DFT results

formula, symmetry, case, method, remark, result
a-InGaZnO4 model prepared by cooling at 3 K/ps, -, "Zn atom (bonded to 4 O; 3.05 Å from the defect) at interstitial H (charge +1; as a hydroxyl; nearest metals Zn at 2.3 Å, In at 2.7 Å, In at 2.7 Å, In at 2.8 Å and Zn at 3.0 Å)", r2SCAN, "not checked against measurements; a learned potential made the glass; without the cell's charged background, about 0.2 eV higher per unit of positive charge; with the core hole its sign may differ", "Zn 1s BE shift (initial state only) vs. mean Zn BE of the defect-free film 0.29 eV; Zn 1s BE shift (initial state only, same atom, defective minus pristine) 0.10 eV"
reactant-complex minimum on the gas-phase potential energy surface for MoOF4 + Si(OSiH3)3 → MoOF3 + SiF(OSiH3)3, -, "doublet; second reactant: a molecular model of an E′ centre, which is a threefold Si with an unpaired electron; surface modeled: silica", PBE0-D3(BJ)//ωB97X-D3(BJ), not checked against measurements, "H_rel (298 K, separated reactants as zero) -45.4 kJ/mol"
rock-salt ZrN, Fm-3m, "Ta migration by the vacancy mechanism, path: the lowest for long-range travel, on Zr's site, paired with a vacancy of Zr", PBEsol, a rival form or path lies close; not checked against measurements, "activation volume for migration (positive when the barrier increases with pressure) 8.7 Å^3; strain derivative of the migration barrier for biaxial strain in the (001) plane (tensile positive), minimum over orientations -373 meV/%; highest slope of migration energy vs. tensile biaxial strain in the (001) plane among hop orientations -169 meV/%; lower limit over orientations of the slope of hopping barrier versus tensile strain, uniaxial loading along [100] -156 meV/%; highest change in migration barrier per unit tensile strain over all orientations, uniaxial stress along [100] 15 meV/%"
LaF3(0001), -, "reaction La(hfac)2* + F* + Hhfac(g) → La(hfac)3* + HF(g) at a top La atom (originally bonded to 9 F), 1.33 nm² cell", r2SCAN+rVV10, not checked against measurements; a state may be metastable; crowded by its periodic images, reaction energy of the ligand's uptake 0.40 eV
monoclinic hafnia, -, "W on the Hf site, total spin moment of 1 μB in the +1 charge state and 2 μB in the 0 charge state", DD-r2SCAN, "the host also self-traps holes; such barriers missed their lab check, and real ones can be far lower", "nonradiative hole capture barrier in the Marcus approximation, charge state 0 before capture 1.85 eV"
aqueous [HfCl2(OH)3(H2O)]⁻, -, "octahedral, singlet", ωB97M-V/SMD//B3LYP-D4 with no outer waters, -, orbital energy of the HOMO -9.733 eV; LUMO level (possibly a diffuse orbital) 0.653 eV; ΔG_solv (implicit solvent) -284.9 kJ/mol; molecular dipole moment referenced to the center of mass 6.07 D
α-quartz silica, -, "N on the O site, most favourable atomic arrangement for each defect charge", DD-r2SCAN, the supercell may bias an open shell's anisotropy; not checked against measurements, "lowest diagonal component of the elastic dipole tensor in its principal axes, for charge state +1 and a Fermi level at the valence band edge (positive if it swells the crystal) -1.0 eV; intermediate principal component of the defect elastic dipole in charge state +1, Fermi energy at the valence-band maximum, positive for a defect that expands the host 1.4 eV; highest principal component of the elastic dipole tensor, P_max (charge state +1, Fermi level at the valence band maximum, positive for expansion of the host) 2.1 eV"
germanium, Fd-3m, "interstitial Au at the intrinsic stacking fault on (111), +1 charge state, referenced to its preferred site in the bulk", r2SCAN (VASP), not checked against measurements; the reference site may not be converged, site energy at 0.0 Å from the fault center with 6 Ge neighbors -0.271 eV; lowest of 2 different relative site energies adjacent to 6 germanium atoms at a distance of 1.6 Å from the middle of the fault -0.029 eV; site energy at 1.6 Å from the fault center with 6 Ge neighbors (higher of 2 distinct values) 0.034 eV; site energy at 3.2 Å from the fault center with 6 Ge neighbors -0.108 eV; site energy at 4.6 Å from the fault center with 5 Ge neighbors 0.228 eV; site energy at 4.9 Å from the fault center with 6 Ge neighbors -0.022 eV
reaction Pt(C2H4)(CO)3(g) + e⁻ → Pt(C2H4)(CO)2⁻(g) + CO⁺(g) + e⁻, -, -, r2SCAN-D4//ωB97X-D3(BJ), not checked against measurements, thermodynamic threshold (T = 0 K) 13.60 eV
gas-phase reaction Ni(PF3)4 → Ni(PF3)3 + PF3, -, -, a collision-limit estimate on CCSD(T)//PBE0-D3(BJ), not checked against measurements, log10 of an upper bound on the high-pressure rate constant in s⁻¹ at 200 °C 3.8; log10 of an upper bound on the high-pressure rate constant in s⁻¹ at 300 °C 6.9; log10 of an upper bound on the high-pressure rate constant in s⁻¹ at 400 °C 9.1
hexafluorobutadiene adsorbed on bare rutile TiO2(110), -, "molecular adsorption, coverage 0.87 nm⁻²", r2SCAN+rVV10, "the gap nearly closes, so it's sensitive to the cell and method", "total Bader charge summed over the adsorbate atoms, net of nuclear charge 1.02 e; adsorbate-induced shift of the vacuum level -0.04 eV"
"amorphous multicomponent oxide with In, Ga and Zn cations in a mole ratio of 2:1:2", -, "O atom (bonded to 1 In and 3 Zn; 3.47 Å from the defect) at interstitial H (charge -1; as a hydroxyl; nearest metals Zn at 2.5 Å, In at 2.6 Å, Ga at 2.6 Å, Zn at 2.6 Å and Zn at 2.7 Å)", r2SCAN, "not checked against measurements; a learned potential made the glass; it may ionize in a larger cell; metals trap two of the electrons, and in HSE06 such forms are almost never as stable as charge +1; without the cell's charged background, about 0.2 eV higher per unit of positive charge; with the core hole its sign may differ", "O 1s BE shift (initial state only) vs. mean O BE of the defect-free film -0.37 eV; O 1s BE shift (initial state only, same atom, defective minus pristine) 0.14 eV"